1. NbVW2 (Immm): Eliashberg theory (on r2SCAN's linear response, with PBEsol's spin-orbit correction) λ⟨ω²⟩ 232 meV², logarithmic average phonon frequency ω_log in r2SCAN, including any spin-orbit correction 19.1 meV
2. gallium sesquitelluride (Cc): HSE06 κph(300 K) along a from HSE06 Boltzmann transport calculations 3.17 W/mK, bb component of the lattice thermal conductivity tensor at 300 K (BTE with HSE06 force constants) 2.45 W/mK, κL along c at 300 K (HSE06, phonon BTE) 3.47 W/mK, Λ50 at 300 K (phonon BTE, HSE06) 74.5 nm, orientation-averaged phonon thermal conductivity at 300 K excluding phonon-isotope scattering (BTE with the HSE06 hybrid functional) 3.01 W/mK, four-phonon scattering fraction for heat-carrying phonons at 300 K (BTE, HSE06) 13.5 %; vs experimental value: Ga2Te3 (F-43m): thermal conductivity 0.5 W/(m K) (lowest value, nearly temperature independent); Ga2Te3 (α, F-43m): thermal conductivity 0.47 W/(m K) (300 K)
3. Ca2HfO4 (Pbca), temperature: 300: r²SCAN c-axis κ_lat at 300 K from first-principles Boltzmann transport (r²SCAN) 4.60 W/mK
4. 2H-barium cobaltate: r2SCAN, with independent particles thin-film extinction coefficient (k) at λ = 248 nm 0.99, real part of the film's complex refractive index at 248 nm 1.85